| formula | symmetry | case | functional | remark | result |
|---|---|---|---|---|---|
| AlBAs2 | I212121 | uniaxially strained by -1% along [001] | DFT (PBEsol) | - | hole mass (harmonic mean over directions) 0.292 m_e; energy relative to the unstrained cell 0.554 meV/atom; uniaxial stress, positive in tension -0.978 GPa |
| GeSi2O6 | C2 | uniaxially strained by +2.4% along [001] | DFT (PBEsol) | doubtful | hole mass (harmonic mean over directions) 3.889 m_e |
| CuBiTeCl2 | Cmcm | - | optB88-vdW | doubtful | hole mass (harmonic mean over directions) 1.226 m_e |
| LuAgSe2 | P212121 | - | DFT (r2SCAN) | - | hole mass (harmonic mean over directions) 0.583 m_e |